First-principles data

- α-Al2O3 [R-3c], C on Al's site next to Zr on Al's site, charge +2, atom: O with 1 C at 1.30 Å and 1 Al at 2.01 Å, 1.3 Å from the defect: HSE06 ΔSCF on r²SCAN geometries (remark: such values missed their lab check) O 1s XPS chemical shift relative to the defect-free host 3.15 eV
- hydroxylated hexagonal La2O3(0001), with 10.0 OH per nm², surface O atom (bonded to 5 La; 3.3 Å below the adsorbate-free surface's top heavy atom; one of 2 alike) beside reacted H2S (split into SH (on La) and H (on O)), coverage 0.83 per nm²: PBEsol ΔSCF on r²SCAN+rVV10 geometries (remark: its lab check passed, but had no case like this; one of several forms of this termination; the surface is metastable, as it has a lower form; the substrate's O line converged slowly; other products may be lower; a little less sure, as it converged slowly) ΔEB(O 1s) relative to the substrate line -0.23 eV
- In-Ga-Zn oxide (amorphous, 1:1:2 metal atomic ratio), O atom (neighbours Ga at 1.86 Å (which has 4 O), In at 2.09 Å (5 O), In at 2.19 Å (6 O); 2.49 Å from the defect) at interstitial H (charge -1; as H on metal; nearest metals Zn at 1.6 Å, In at 1.9 Å, Ga at 2.5 Å, Ga at 3.0 Å and Ga at 3.4 Å): LAK ΔSCF on r²SCAN geometries (remark: not checked against measurements; a learned potential made the glass; usually not the lowest form at this charge; includes a lasting rearrangement of the glass; without the cell's charged background, about 0.2 eV higher per unit of positive charge) ΔEB(O 1s) with respect to the pristine-film O average -0.42 eV
- amorphous InGaZnO₄ cooled from the melt at 270 K/ps, hydroxyl's O at interstitial H (charge -1; with two electrons trapped on metals): HSE06 ΔSCF on r²SCAN geometries (remark: a learned potential made the glass; without the cell's charged background, about 0.2 eV higher per unit of positive charge; some sites may ionize in a larger cell; some sites aren't minima in HSE06; most sites include a lasting rearrangement of the glass; most sites are probably less stable than at charge +1) mean O 1s binding-energy shift of the 5 sites coordinated by 1 In and 2 Zn, referenced to the mean for O in the defect-free film 1.21 eV
- amorphous In-Ga oxide (In:Ga = 3:1), O atom (neighbours Ga at 1.88 Å (which has 4 O), In at 2.09 Å (5 O), In at 2.15 Å (5 O); 2.45 Å from the defect) at an O vacancy holding one H (charge +1; as H on metal; the missing O was bonded to 3 In and 1 Ga; nearest metals Ga at 1.8 Å, In at 2.2 Å, In at 2.3 Å, In at 2.8 Å and Ga at 3.4 Å): LAK ΔSCF on r²SCAN geometries (remark: not checked against measurements; a learned potential made the glass; without the cell's charged background, about 0.2 eV higher per unit of positive charge) ΔEB(O 1s) with respect to the pristine-film O average 0.60 eV
- hydroxylated anatase TiO2(001), with 4.7 terminal OH per nm², O atom (in C4H11O3Ti; bonded to C and Ti) of the adsorbed product of the step O-Ti(OEt)3* + H2O → O-Ti(OH)(OEt)2* + EtOH (earlier: Ti(OEt)4 monomer binds at O-H and loses OEt as EtOH), coverage 0.78 per nm²: PBEsol ΔSCF on r²SCAN+rVV10 geometries (remark: not checked against measurements; the real surface's full reconstruction is left out; the product may have lower forms) core-level O 1s binding-energy shift (relative to O bonded to C and Ti in gaseous Ti(OEt)4) -0.09 eV
- In-Ga-Zn oxide (amorphous, 1:4:1 metal atomic ratio), O atom (neighbours Ga at 1.88 Å (which has 3 O), Zn at 1.92 Å (4 O), In at 2.09 Å (5 O); 2.92 Å from the defect) at an O vacancy (charge 0; the missing O was bonded to 3 Ga and 1 Zn; nearest metals Ga at 1.4 Å, Ga at 1.8 Å, Ga at 2.4 Å, Zn at 2.5 Å and Ga at 3.7 Å): HSE06 ΔSCF on r²SCAN geometries (remark: not checked against measurements; a learned potential made the glass) ΔEB(O 1s) with respect to the pristine-film O average -0.54 eV
- In-Ga-Zn oxide (amorphous, 3:2:1 metal atomic ratio), random atom, defects: none: LAK ΔSCF on r²SCAN geometries (remark: not checked against measurements; a learned potential made the glass) O 1s ⟨ΔEb⟩ over 64 sites (zero at the mean O binding energy of the film without defects) -0.05 eV, O 1s core-level shift (CLS) from the mean O 1s BE of the defect-free film, minimum across 64 sites -0.92 eV, maximum ΔEB(O 1s) over 64 sites, referenced to the mean for O in the defect-free film 0.67 eV, 1σ width of the O 1s core-level shift (CLS) distribution for 64 sites 0.36 eV, mean O 1s binding-energy shift of the 16 sites coordinated by 2 In and 1 Ga, referenced to the mean for O in the defect-free film -0.06 eV, mean O 1s binding-energy shift of the 6 sites coordinated by 2 In and 2 Ga, referenced to the mean for O in the defect-free film 0.32 eV
- Si(001)/SiO₂/Hf₀.₅Zr₀.₅O₂ stack, O atom (bonded to 3 Zr at 2.04 to 2.48 Å and 1 Hf at 2.07 Å; 0.2 Å from the defect's centre; 2.7 Å into the amorphous Hf0.5Zr0.5O2 from the SiO2/Hf0.5Zr0.5O2 interface nearest the channel's lower face) at an O vacancy (charge +2; 2.8 Å into the amorphous Hf0.5Zr0.5O2 from the SiO2/Hf0.5Zr0.5O2 interface nearest the channel's lower face) in a stack: r²SCAN ΔSCF on HSE06 geometries (remark: atoms' shifts narrowly missed their lab check; one small model of the interface; atoms move off their sites; the defect has rebonded away from its first site; a final state kept from drawing electrons into an empty level) defect-induced shift in the O 1s binding energy of the same atom 1.14 eV
- SiO₂/Si(001) under 1.5% biaxial compressive strain, O atom (bonded to 2 Si at 1.62 to 1.64 Å with an angle of 131°; 2.5 Å from the defect's centre; 2.9 Å into the amorphous SiO2 from the interface) at an O vacancy (charge 0; 2.7 Å into the amorphous SiO2 from the interface) in a stack: HSE06 ΔSCF (remark: atoms' shifts narrowly missed their lab check; one small model of the interface) ΔBE(O 1s) vs. the interior mean of defect-free amorphous SiO₂ -0.53 eV
- a-HfO₂-coated a-In₃GaZn₂O₈, added O atom (bonded to 3 Hf at 2.08 to 2.27 Å; 2.7 Å into the amorphous HfO2 from the interface) at interstitial O (charge -2; 2.7 Å into the amorphous HfO2 from the interface) in a stack: PBEsol ΔSCF on HSE06 geometries (remark: atoms' shifts narrowly missed their lab check; one small model of the interface; includes a wider rearrangement of the stack; atoms move off their sites) ΔBE(O 1s) vs. the interior mean of defect-free amorphous HfO₂ -0.46 eV, ΔE_init(O 1s) relative to the mean binding energy inside defect-free a-HfO₂ -0.34 eV, final-state relaxation component of the oxygen 1s photoemission shift from the average line inside the amorphous HfO₂ before the defect is introduced -0.12 eV
- beta-Ga2O3 [C2/m], F on O's site next to Li on Ga's site, charge -1, on the O site with 3 Ga at 1.84 to 1.94 Å and the Ga site with 4 O at 1.84 to 1.87 Å, atom: O with 2 Ga at 1.78 to 1.84 Å and 1 Li at 1.84 Å, 1.8 Å from the defect: r²SCAN ΔSCF (remark: such values missed their lab check) ΔEB(O 1s) relative to the same site in the perfect lattice -1.67 eV, O 1s XPS chemical shift vs. the mean of all oxygen sites in the defect-free crystal -1.55 eV, initial-state term of ΔEB(O 1s) (defective minus perfect crystal, same site) -1.75 eV, core-hole screening component of the oxygen 1s XPS chemical shift vs. the same crystallographic site in the defect-free crystal 0.08 eV
- In-Ga-Zn oxide (amorphous, 1:2:1 metal atomic ratio), O atom (neighbours Ga at 1.91 Å (which has 5 O), Ga at 1.97 Å (5 O), Ga at 1.97 Å (6 O); 2.43 Å from the defect) at interstitial H (charge -1; as H on metal; nearest metals Zn at 1.6 Å, Ga at 1.8 Å, Ga at 2.6 Å, Ga at 3.2 Å and In at 3.2 Å): LAK ΔSCF on r²SCAN geometries (remark: not checked against measurements; a learned potential made the glass; usually not the lowest form at this charge; includes a lasting rearrangement of the glass; without the cell's charged background, about 0.2 eV higher per unit of positive charge) ΔEB(O 1s) with respect to the pristine-film O average -0.51 eV
- amorphous HfO2 on amorphous InGaZn4O7, O atom (bonded to 1 H at 0.96 Å, 2 Zn at 2.10 to 2.14 Å and 1 In at 2.28 Å; bonded to the added H; 2.5 Å into the amorphous InGaZn4O7 from the interface) at an O vacancy with added 2 H (charge +4; 1.0 Å into the amorphous InGaZn4O7 from the interface) in a stack: r²SCAN ΔSCF on HSE06 geometries (remark: atoms' shifts narrowly missed their lab check; one small model of the interface; includes a wider rearrangement of the stack; the passivant doesn't stay bonded at the defect) ΔBE(O 1s) vs. the interior mean of defect-free amorphous InGaZn₄O₇ 2.11 eV
- amorphous In-Zn oxide (In:Zn = 2:1), O atom (neighbours Zn at 2.17 Å (which has 5 O), In at 2.27 Å (5 O), In at 2.28 Å (5 O), In at 2.30 Å (5 O), In at 2.31 Å (6 O); 2.33 Å from the defect) at an O vacancy (charge 0; the missing O was bonded to 3 In; nearest metals In at 1.7 Å, In at 2.3 Å, In at 2.5 Å, In at 3.0 Å and In at 3.2 Å): r²SCAN ΔSCF (remark: not checked against measurements; a learned potential made the glass; the structure isn't a minimum in HSE06) ΔEB(O 1s) with respect to the pristine-film O average 0.30 eV
- amorphous Al2O3 on amorphous InGaZn4O7, O atom (bonded to 3 Zn at 1.88 to 2.00 Å and 1 Sn at 2.24 Å; bonded to the added Sn; 6.1 Å into the amorphous InGaZn4O7 from the other interface) at Sn on Zn's site with added H (charge +1; 6.2 Å into the amorphous InGaZn4O7 from the interface) in a stack: r²SCAN ΔSCF on HSE06 geometries (remark: atoms' shifts narrowly missed their lab check; one small model of the interface; includes a wider rearrangement of the stack) defect-induced shift in the O 1s binding energy of the same atom 0.21 eV